r²SCAN gives a sheet of Ni2Ga2S4Br3Cl a net magnetic moment μ of 0.03 Bohr magnetons per atom.
PBEsol predicts that the (100) surface of Sr2TiSnO6 (I4/m) (11.2 Å film) has a VBM depth below vacuum of 6.32 eV.
HSE06@PBE gives SSeZn2 (Cm) a theoretical band gap of 2.77 eV.
PBEsol predicts that a neutral Hf vacancy in HfSiC2 (R3m) (28-atom cell) has a net spin magnetisation per cell of 2 μB and a largest local magnetic moment (spin contribution) of 0.397 μB.
PBE predicts that the (110) surface of B2 CoAl (Pm-3m) (12.1 Å film) has a surface energy γ of 2.13 J/m².
PBEsol gives Cd2SeTe (P-4m2) a cell volume per atom of 31.1 Å³/atom.
HSE06@PBE predicts that the (010) face of AlGaLi2O4 (C2/m) (7.1 Å film) has a theoretical band gap of 4.34 eV.
r²SCAN+rVV10 predicts that a two-dimensional (2D) nanosheet of HfTaTe4 (P2/m) (1 layer) has a vacuum work function of 4.55 eV.